Computed values

La<sub>2</sub>MnO<sub>6</sub> (C2/c) by r2SCAN+U -> 2p orbital population per O atom (occupied states) 4.7, centre of gravity of the occupied O 2p states with respect to the top of the valence band -2.60 eV
YRh<sub>2</sub>B<sub>2</sub> (I4/mmm) by r2SCAN -> 4d orbital population per Y atom (occupied states) 1.9, Y 4d-band center vs. E<sub>F</sub> (occupied states) -3.16 eV, 4d orbital population per Rh atom (occupied states) 8.1, Rh 4d-band center vs. E<sub>F</sub> (occupied states) -3.75 eV, 2p orbital population per B atom (occupied states) 2.4, B 2p-band center vs. E<sub>F</sub> (occupied states) -3.80 eV
CeAl (Cmcm) by r2SCAN -> 5d orbital population per Ce atom (occupied states) 2.3, Ce 5d-band center vs. E<sub>F</sub> (occupied states) -1.64 eV, 4f orbital population per Ce atom (occupied states) 1.1, Ce 4f-band center vs. E<sub>F</sub> (occupied states) -0.36 eV, 3p orbital population per Al atom (occupied states) 2.1, Al 3p-band center vs. E<sub>F</sub> (occupied states) -2.08 eV
MnCo<sub>4</sub>Zn (C2/m) by r2SCAN -> 3d orbital population per Mn atom (occupied states) 5.8, Mn 3d-band center vs. E<sub>F</sub> (occupied states) -2.31 eV, 3d orbital population per Co atom (occupied states) 7.8, Co 3d-band center vs. E<sub>F</sub> (occupied states) -2.86 eV, 3d orbital population per Zn atom (occupied states) 10, Zn 3d-band center vs. E<sub>F</sub> (occupied states) -7.47 eV